First-principles data

When MgSc3Ag2 (space group P4/mmm) is calculated with HSE06 hybrid DFT, the average volume per atom is 21.3 Å3/atom.

We ran r2SCAN+D3(BJ)-ATM on Mg2ScWS5O (space group P1) and found that its average volume per atom is 18.2 Å3/atom.